First-principles data

Calculations on neutral Ni_{Pt} in intermetallic PtNi5Al6 (P4/mmm) (48-atom supercell) with LDA yield a density of states N(E) averaged over approximately EF ± 0.4 eV of 0.416 states/eV per atom.
With rVV10, we obtain for Nb substituting for Ge in orthorhombic GeS (Pnma) (1 in 16) (remark: doubtful) a theoretical widest band gap in the vicinity of the Fermi level of 0.504 eV. Experiment gives undoped GeS (Pnma) a band gap of 1.65 eV.
Calculations on the (100) surface of YCu4Zn2 (I4/mmm) (6.4 Å film) with PBEsol yield a density of states N(E) averaged over approximately EF ± 0.2 eV of 0.472 states/eV per atom.
With r2SCAN, we obtain for Sb_{Ti} in δ′-Ti2N (I4_1/amd) (1/20 substitution) a ΔE_sub of 4.5 eV.
Calculations on neutral H_{i} in MgZn2SeTe2 (P3m1) (24-atom supercell) with HSE06 yield a theoretical widest band gap in the vicinity of the Fermi level of 1.707 eV and a theoretical E_LUMO − E_HOMO of 0.000 eV.
With r2SCAN, we obtain for P_{Ge} in calcium magnesium germanide CaMgGe (P4/nmm) (1/8 substitution) a lattice constant a of 4.380 Å, a length of lattice vector c of 7.293 Å, a mean dopant-site bond length (CN = 9) of 3.007 Å and a relative change in volume per atom of -1.158 %.
With r2SCAN, we obtain for intermetallic CuRu2PtZn (C2/c) a cell volume per atom of 14 Å^3/atom.
With r2SCAN, we obtain for S substituting for O in NbO (Pm-3m) (1 in 12) a lattice constant a of 4.275 Å, a mean dopant-site bond length (CN = 4) of 2.315 Å and a relative change in volume per atom of 4.117 %.
Calculations on MgCu3Ga2 (P63/mmc) with r²SCAN+rVV10 (remark: doubtful: it includes the strain energy of another functional's geometry) yield a formation energy per atom of -0.1 eV per atom.
Calculations on Cs2Zn7CdP2As4 (Fmm2) with WC (remark: doubtful: it includes the strain energy of another functional's geometry) yield a formation energy per atom of -0.3 eV per atom.
Calculations on Cd_{Al} in johachidolite (CaAlB3O7) (1/4 substitution) with PBEsol yield a ΔE_sub of 7.4 eV.
Calculations on Sb_{Ge} in zirconium germanide ZrGe (Pnma) (1/16 substitution) with HSE06 yield a ΔE_sub of 1.1 eV.